First-principles data

* monoclinic NbPt2S4Te2 (C2/m, #12): r²SCAN+D3(BJ) mean distance from the Nb site to its 2 nearest neighbours 2.454 Å